Simulation summary

| Crystal | System | Method | Result |
|---|---|---|---|
| [In(H3SiO4)(H2O)5]2+ (solvent: water) | octahedral, singlet, ligand bound by 1 O, protonated at O ×3; ligand, in any protonation state: silicate | ωB97M-V/SMD//B3LYP-D4 with no outer waters | intrinsic atomic orbital charge on In 1.70 e; intrinsic atomic orbital charge on the H3SiO4 ligand -0.54 e; mean intrinsic atomic orbital charge per water ligand 0.17 e; intrinsic atomic orbital charge on the most positive H 0.448 e |
| aqueous [In(NH3)2(H2O)4]³⁺ | octahedral, singlet | ωB97M-V/SMD//B3LYP-D4 with no outer waters | intrinsic atomic orbital charge on In 1.71 e; mean intrinsic atomic orbital charge per ammonia ligand 0.28 e; mean intrinsic atomic orbital charge per water ligand 0.18 e; intrinsic atomic orbital charge on the most positive H 0.444 e |
| [In(NH3)2(OH)(H2O)3]2+ (solvent: water) | distorted octahedral, singlet | ωB97M-V/SMD//B3LYP-D4 with no outer waters | intrinsic atomic orbital charge on In 1.65 e; mean intrinsic atomic orbital charge per ammonia ligand 0.25 e; mean intrinsic atomic orbital charge per water ligand 0.16 e; intrinsic atomic orbital charge on the hydroxide ligand -0.63 e; intrinsic atomic orbital charge on the most positive H 0.438 e |
| aqueous [In(C2H3N3)(OH)(H2O)4]²⁺ | octahedral, singlet, ligand bound by 1 ring N, protonated at ring N; ligand, in any protonation state: 1,2,3-triazole | ωB97M-V/SMD//B3LYP-D4 with no outer waters | intrinsic atomic orbital charge on In 1.63 e; intrinsic atomic orbital charge on the 1,2,3-triazole ligand 0.29 e; mean intrinsic atomic orbital charge per water ligand 0.17 e; intrinsic atomic orbital charge on the hydroxide ligand -0.61 e; intrinsic atomic orbital charge on the most positive H 0.442 e |